Calculated properties

Calculations on an O atom (bonded to 2 In and 1 Ga; to 3 In and 1 Ga without the defect; 2.72 Å from the defect) at an O vacancy (charge +2; the missing O was bonded to 4 In; nearest metals In at 2.2 Å, In at 2.4 Å, In at 2.6 Å, In at 2.7 Å and In at 3.5 Å) in amorphous In-Ga oxide (In:Ga = 2:1) with r2SCAN meta-GGA (remark: not checked against measurements; a learned potential made the glass; without the cell's charged background, about 0.2 eV higher per unit of positive charge; with the core hole its sign may differ) yield an initial-state ΔBE(O 1s) vs. the O mean in the defect-free film of 0.13 eV and a ΔEB(O 1s, initial state) with respect to the same site in the defect-free cell of -0.02 eV.